DFT results

## RbInI4 (#161)
r²SCAN+rVV10 results
formation energy relative to the convex hull: 0.0 meV per atom
E_coh per atom: 2.57 eV/atom
ρ: 4.31 g/cm3
E_form (SOC): -1.006 eV/atom